DFT results

Q: What does DFT-r2SCAN give for the (100) monoclinic TiW surface in P2$_1$/m, no. 11 (Ti-terminated, with W, Ti and W beneath)?
A: The surface energy σ is 2.6 J m-2.

Task: estimate the DFT-r2SCAN result for the (10$\bar{1}$) monoclinic NbRh surface in P2/m, no. 10 (terminated by a half-occupied layer of Nb, with Rh beneath).
Answer: surface energy σ 2.5 J m-2

Q: What does DFT-r2SCAN give for the (100) monoclinic Cr$_2$GaKO$_8$ surface in C2/m, no. 12 (O-terminated, with O and Cr beneath)?
A: The surface energy σ is 0.4 J m-2.

Task: estimate the DFT-r2SCAN result for the (001) surface of Ba2CoAuN in P4/mmm (ending in half a plane of CoAu over Ba2N).
Answer: surface energy σ 0.9 J m-2